First-principles data

Within DFT (PBEsol), a neutral tin antisite on the silicon site (site 1 of 4) in trigonal Sn$_2$Si$_4$C$_3$Ge$_3$ [#156] (36-atom supercell) is found to have a mean outward NN displacement Δr around the defect of 0.176 Å and a maximum change in position of a host atom of 0.183 Å.
orthorhombic zirconium germanate [#65] was studied in MACE-MPA-0 (machine-learned potential), where its frequency of the lowest Γ-point optical mode (negative values denote imaginary frequencies) equals 134.6 1/cm.
Within DFT (PBE), a niobium dopant on a tin site in trigonal ordered Sn$_{0.2}$Si$_{0.8}$C [#156] (1-in-4 replacement) is found to have an energy of substitution of -1.21 eV.
The (11-20) surface of Sn3Si [P3m1] (4.4 Å film, hydrogen-capped) was studied in DFT (PBE), where its IP equals 5.40 eV.
Within DFT (PBEsol), the trigonal Au$_3$Mg$_2$ (0001) surface [#164] (5.6 Å slab) is found to have an average nearest-neighbor distance of 2.667 Å, a film thickness (nucleus to nucleus) of 3.158 Å and a minimum atomic pair distance r$_{min}$ of 2.618 Å.
Within DFT (PBEsol), a phosphorus dopant on a carbon site (next to 3 Si and 1 Ta) in rhombohedral TaSiC$_2$ [#160] (1-in-14 replacement) is found to have an energy of substitution of -0.44 eV.
Within DFT (PBE), a silicon dopant on an arsenic site in hexagonal In$_3$N$_2$As [#186] (25% Si doping) (remark: doubtful) is found to have a net spin magnetisation per cell of 0.000 Bohr magnetons and a largest local spin magnetic moment μ$_{spin}$ of 0.001 Bohr magnetons.
the orthorhombic MoReS$_2$Te$_2$ (110) surface [#44] (10.0 Å slab) was studied in DFT (PBEsol), where its CBM depth below vacuum equals 4.56 eV.